Computed values

Within PBEsol ΔSCF on r2SCAN+rVV10 geometries, a C atom (in C11H22HfN3; bonded to 3 H and N; one of 6 alike) of reacted HfCp(NMe2)3 (split into C11H22HfN3 (on N and Si) and H (on N)) on bare β-Si3N4(0001) (coverage 0.67 per nm²) (remark: not checked against measurements; the surface is metastable, as it has a lower form; other products may be lower) is found to have a C 1s core-level shift relative to C bonded to 3 H and one N in gas-phase CpHf(NMe2)3 of 0.21 eV.
A free-standing 0.61 nm diameter [100] nanowire of RhSi (Pnma) (12 atoms per repeat, as Rh6Si6) was studied in PBEsol + non-self-consistent spin-orbit coupling on rescaled r2SCAN geometries (remark: functionals differ widely on its moments), where its Fermi-level DOS per atom equals 0.911 states/(eV atom).
Within rev-vdW-DF2, the ring species C(CH₃)(SiI₃)CHCHCHCH adsorbed on HfSi(210) with Si as the outermost layer (b axis shortest, a axis longest) (remark: this method missed its lab check on binding energies; an adsorbate has partly split; some starts fell apart, so it may be short-lived) is found to have a ΔG of adsorption at 200 °C and a pressure of 10 Pa, harmonic adsorbate model of -1.04 eV, a ΔG of adsorption at 300 °C and a pressure of 10 Pa, harmonic adsorbate model of -0.74 eV and a ΔG of adsorption at 400 °C and a pressure of 10 Pa, harmonic adsorbate model of -0.44 eV.
N on O's site next to a vacancy of Zn in InGaZnO4 (P2/m) (with its cations ordered, on the O site with 2 Ga + 2 Zn neighbours at a mean 1.99 Å, net spin 1 μB at charge +2 and 2 μB at charge +1, in a metastable form at charge +2) was studied in DFT (r2SCAN) (remark: the same atoms are lower as another defect; this method missed its lab check), where its double donor level (+2/+1) above E_v equals 0.33 eV and its double donor level (+2/+1) below E_c equals 1.46 eV.
Within LDA on r2SCAN+rVV10 geometries, a t-Hf₀.₅Zr₀.₅O₂ (100) slab in vacuum (P42/nmc, 8 cation layers) (indexed on a 3.6 × 3.6 × 5.2 Å cell, Hf and Zr in alternate planes, with 3 HF taken up on each face per 37 Å² cell) (remark: not checked against measurements; the bare film is only metastable; it may have no barrier to the lower form; only metastable) is found to have an average adsorption energy E_ads per HF molecule, referenced to the clean slab (negative if favourable) of -2.219 eV.
the surface step AlH₃(N(CH₃)₃)* → N(CH₃)₃* + AlH₃* on Al-precovered Mo(110) (14.3 Al per nm²) (1.12 nm² cell) was studied in optB88-vdW//rev-vdW-DF2 (remark: the same calculation in rev-vdW-DF2 missed its lab check on clean surfaces' barriers; the clean surface was searched harder than the layer), where its ΔΔE_TS (covered − clean, each vs. gas phase) equals 1.02 eV.
P on In's site near the interface of Al2O3 on In-terminated InP(001) (8.6 Å into the InP from interface 2, the lower cation-terminated (001) face of InP against Al2O3, at a site bonded to 4 P) was studied in hybrid DFT (HSE06) (remark: one site in one model), where its total spin magnetisation in charge state 0 equals 0.00 μ_B, its shortest interatomic distance from the P atom to a bonded neighbor, P, charge state 0 equals 2.245 Å and its Q(P) from IAO analysis, charge state 0 equals 0.17 e.
Within rev-vdW-DF2, AlH₂(acac)/Al-terminated NiAl(100) (acac: acetylacetonate) (remark: a bond is so stretched that an adsorbate may be little more than its pieces) is found to have a longest C–O bond in the adsorbed species of 1.49 Å and a d_Al–H of the adsorbed species of 1.59 Å.